Calculated properties

[r2SCAN] ordered Ta0.5Nb0.5MoS4 [Pmm2, orthorhombic], Bi(Nb), 1 in 4 (remark: doubtful: it includes the strain energy of another functional's geometry): energy of substitution = 4.79 eV
[PBEsol] C54 TiSi2, Gd(Ti), 1 in 12: energy of substitution = 2.33 eV
[PBEsol] L12 Ni3Fe: density of states within about 0.4 eV of the Fermi energy = 0.863 states/eV per atom, spin polarization near the Fermi level = -59.83 %, maximum atom-resolved spin moment = 2.871 μ_B [lab value: ordered moment = 3 μB (for Fe, ordered alloy, approximate value, neutron scattering)]
[HSE06+D3(BJ)] Hf2TaSe6 [R-3, rhombohedral]: theoretical VBM–CBM gap = 0.00 eV